Calculations on La₂PtSe (R3̄m) with r²SCAN+SOC (remark: doubtful: it includes the strain energy of another functional's geometry) yield an enthalpy of formation of -1.71 eV per atom.
With SG4, we obtain for ScTiCu₄Al₂ (I4₁/amd) (remark: doubtful: it includes the strain energy of another functional's geometry) an enthalpy of formation of -0.37 eV per atom.
Calculations on Cd₃HgSeS₃ (Amm2) with HSE06 yield an enthalpy of formation of -0.62 eV per atom.
With GAM, we obtain for TiNi3Zn2 (P4/mmm) (remark: doubtful: it includes the strain energy of another functional's geometry) an enthalpy of formation of -0.26 eV per atom.
Calculations on La₂Sc₂HfZrPt₄ (C222) with r2SCAN yield an enthalpy of formation of -1.06 eV per atom.
Calculations on Be₃HgTe₃S (R3m) with HSE06 yield an enthalpy of formation of -0.44 eV per atom.
Calculations on Ti3Mo2Pt (P4/mmm) with PET-OMat-S (machine-learned potential) yield an enthalpy of formation of -0.41 eV per atom.
Calculations on α-dirubidium telluride with BEEF-vdW (remark: doubtful: it includes the strain energy of another functional's geometry) yield an enthalpy of formation of -1.03 eV per atom.
With revTPSS, we obtain for Pt₁₂GaPbAl₂ (I4/mmm) an enthalpy of formation of -0.50 eV per atom.
Calculations on Ba₂SnTiO₆ (Fm3̄m) with PBEsol yield an enthalpy of formation of -2.81 eV per atom.
With TM, we obtain for Ba4InO (I41/a) (remark: doubtful: it includes the strain energy of another functional's geometry) an enthalpy of formation of -0.96 eV per atom.
Calculations on La₃Ni (Pnma) with AM05 (remark: doubtful: it includes the strain energy of another functional's geometry) yield an enthalpy of formation of -0.10 eV per atom. Experimentally, it has a formation enthalpy of -52.1 kJ/mol.
With HSE06+D3(BJ), we obtain for AsSeCl (P6₃mc) (remark: doubtful: it includes the strain energy of another functional's geometry) an enthalpy of formation of -0.36 eV per atom.
Calculations on LaAgS2O8 (P-3m1) with SevenNet-0 (machine-learned potential) yield an enthalpy of formation of -1.79 eV per atom.
With r²SCAN+D3(BJ), we obtain for trimagnesium dinitride (Ia3̄) an enthalpy of formation of -0.98 eV per atom. In the lab, Mg3N2 (Ia-3) shows a formation enthalpy of -461.08 kJ/mol (298 K).
With r2SCAN, we obtain for Cd2HgS3 (P3m1) an enthalpy of formation of -0.59 eV per atom.
With HSE06, we obtain for KEuPdO₃ (C2/m) (remark: doubtful: it includes the strain energy of another functional's geometry) an enthalpy of formation of -1.81 eV per atom.
Calculations on Rb₂Be₈As₅P (P2/m) with PET-MAD-S 1.6 (machine-learned potential) yield an enthalpy of formation of -0.31 eV per atom.
Calculations on V₃Cr₃W₂ (C2) with r2SCAN (remark: doubtful: the reference from which the result counts may be unsound) yield an enthalpy of formation of 0.06 eV per atom.
Calculations on Pd₂P (Fm3̄m) with rev-vdW-DF2 (remark: doubtful: it includes the strain energy of another functional's geometry) yield an enthalpy of formation of -0.38 eV per atom.
With PET-MAD-S 1.6 (machine-learned potential), we obtain for Ag₄Zn₂TiGeSe₈ (C2) an enthalpy of formation of -0.55 eV per atom.
With SevenNet-0 (machine-learned potential), we obtain for Pd₅Se (C2/m) an enthalpy of formation of -0.09 eV per atom.
With PET-OMat-S (machine-learned potential), we obtain for Ti2MnFe (Fm-3m) an enthalpy of formation of -0.37 eV per atom.
Calculations on Pd₃Au₃Ag₃InSn₅ (R3) with r2SCAN yield an enthalpy of formation of -0.14 eV per atom.
With PET-MAD-S 1.6 (machine-learned potential), we obtain for Hf₄SbAs (Cmcm) an enthalpy of formation of -0.61 eV per atom.
With vdW-DF-cx, we obtain for Sc6Ru5Co (Immm) (remark: doubtful: it includes the strain energy of another functional's geometry) an enthalpy of formation of -0.52 eV per atom.
With PBEsol, we obtain for Sn2ZrTiO6 (I4mm) an enthalpy of formation of -2.45 eV per atom.
With r²SCAN+D3(BJ)-ATM, we obtain for Mo₃WSe₈ (Imm2) (remark: doubtful: it includes the strain energy of another functional's geometry) an enthalpy of formation of -0.72 eV per atom.
Calculations on Ta₅V₄Mo (Cm) with r2SCAN yield an enthalpy of formation of -0.01 eV per atom.
With vdW-DF3-opt1, we obtain for WMoGe₄ (P4/mmm) (remark: doubtful: it includes the strain energy of another functional's geometry) an enthalpy of formation of -0.07 eV per atom.
Calculations on monoclinic lanthanum orthotantalate with r2SCAN yield an enthalpy of formation of -3.57 eV per atom.
Calculations on CoMg₄Zn₄ (P6̄) with PET-OMat-S (machine-learned potential) yield an enthalpy of formation of 0.02 eV per atom.